Simulation summary

With DFT (r2SCAN), we obtain for YScAgGa (space group F-43m) a mean atoms-in-molecules (AIM) basin volume for Y of 16.2 Å^3, a mean atoms-in-molecules (AIM) basin volume for Sc of 13.0 Å^3, a mean atoms-in-molecules (AIM) basin volume for Ag of 27.6 Å^3 and a mean atoms-in-molecules (AIM) basin volume for Ga of 29.0 Å^3. Calculations on Ba3GeO4 (space group Pmn21) with DFT (r2SCAN) yield a V_zz(Ge) of 28.0 ×10²¹ V/m², an EFG asymmetry parameter η at the Ge site of 0.65, a magnitude of C_Q(Ge) of 133 MHz and a highest NQR transition frequency for Ge of 21.4 MHz.